Computed values

Crystal	Case	Theory	Remark	Result
an O vacancy near the interface of SiO2 on the polar faces of Al0.25Ga0.75N	1.1 Å into the amorphous SiO2 from interface 2, the N face, (000-1), of Al0.25Ga0.75N against SiO2, total charge +1, reaction: Si-H-Si → Si-Si + H on a nearby anion	HSE06 + transition-state theory with a kT/h prefactor	one path at one site in one model; not checked against measurements	log10(k_f/s⁻¹) with zero-point energy correction at 125 °C -20.6; log10(k_f/s⁻¹) with zero-point energy correction at 400 °C -6.7; log10 k_−1 (k_−1 in s⁻¹, reverse step, ZPE-corrected) at 125 °C -5.1; log10 k_−1 (k_−1 in s⁻¹, reverse step, ZPE-corrected) at 400 °C 2.5
threefold-coordinated Ge with two Si and one Ge neighbours and an unpaired dangling bond, near SiO2 on relaxed Si0.5Ge0.5(001)	0.9 Å into the Si0.5Ge0.5 from interface 1, total charge 0, reaction: Ge• + H2S → Ge-SH + H	LC-ωPBE + transition-state theory with a kT/h prefactor	one path at one site in one model; the released atom ends up bonded, not free; r2SCAN's zero-point terms may not suit the hybrids; not checked against measurements	log10(k_f/s⁻¹) with zero-point energy correction at 125 °C -0.8; log10(k_f/s⁻¹) with zero-point energy correction at 400 °C 5.0; log10 k_−1 (k_−1 in s⁻¹, reverse step, ZPE-corrected) at 125 °C 4.4; log10 k_−1 (k_−1 in s⁻¹, reverse step, ZPE-corrected) at 400 °C 8.1
regular Si–O bond near the nitrided SiO2/Si(001) interface	0.9 Å into the amorphous SiO2 from interface 1, total charge 0, reaction: among the atoms of Si-O + HF, a step that breaks F-H and forms Si-F and O-H	HSE06 + transition-state theory with a kT/h prefactor	one path at one site in one model; a more direct path may be much lower; not checked against measurements	log10(k_f/s⁻¹) with zero-point energy correction at 125 °C -8.6; log10(k_f/s⁻¹) with zero-point energy correction at 400 °C 0.4; log10 k_−1 (k_−1 in s⁻¹, reverse step, ZPE-corrected) at 125 °C 5.5; log10 k_−1 (k_−1 in s⁻¹, reverse step, ZPE-corrected) at 400 °C 8.7
V_O near the SiO2/polar-face 4H-SiC interface (model 3)	0.6 Å into the amorphous SiO2 from interface 2, the C face, (000-1), of 4H-SiC against SiO2, total charge 0, reaction: Si-C + H2 → Si-H + H-C	RPBE + transition-state theory with a kT/h prefactor	one path at one site in one model; may include a change elsewhere in the stack; not checked against measurements	log10(k_f/s⁻¹) with zero-point energy correction at 125 °C -22.5; log10(k_f/s⁻¹) with zero-point energy correction at 400 °C -7.8; log10 k_−1 (k_−1 in s⁻¹, reverse step, ZPE-corrected) at 125 °C -12.8; log10 k_−1 (k_−1 in s⁻¹, reverse step, ZPE-corrected) at 400 °C -2.1
Si3≡Si• dangling bond near the HfO2/Si(001) interface	0.7 Å into the Si from interface 2, the lower (001) face of Si against HfO2, total charge 0, reaction: Si-H → H in one of that atom's back bonds	RPBE + transition-state theory with a kT/h prefactor	one path at one site in one model; the same calculation in HSE06 missed its lab check	log10(k_f/s⁻¹) with zero-point energy correction at 125 °C -1.1; log10(k_f/s⁻¹) with zero-point energy correction at 400 °C 4.8